Simulation summary

Within r²SCAN+rVV10, SrCuTaS4 in P21/m is found to have a splitting of the top two valence bands of 0.05 eV.

alpha-terbium metaborate was studied in r2SCAN, where its splitting of the top two valence bands equals 0.10 eV.

NaSbBr₂F₄ in No. 84 was studied in r2SCAN, where its splitting of the top two valence bands equals 0.00 eV.

Within r²SCAN+rVV10, C16H24N6O22 in P-1 is found to have a splitting of the top two valence bands of 0.00 eV.

Within r2SCAN, Sn₃B₄O₉ in No. 14 is found to have a splitting of the top two valence bands of 0.23 eV.

Rb₇O₂Cl₃ in No. 139 was studied in r²SCAN+rVV10, where its splitting of the top two valence bands equals 0.00 eV.

Within r2SCAN, Ba₅Ga₆O₁₄ in No. 36 is found to have a splitting of the top two valence bands of 0.00 eV.

Within r²SCAN+rVV10, C8H12N2O5 in P-1 is found to have a splitting of the top two valence bands of 0.01 eV.

Sc₃SnS₆ in No. 148 was studied in r2SCAN, where its splitting of the top two valence bands equals 1.36 eV.

BaSnTe₂ in No. 14 was studied in r²SCAN+rVV10, where its splitting of the top two valence bands equals 0.00 eV.

Within r2SCAN, CaLu₂O₄ in No. 62 is found to have a splitting of the top two valence bands of 0.00 eV.

BaGa₄O₇ in No. 15 was studied in r2SCAN, where its splitting of the top two valence bands equals 0.59 eV.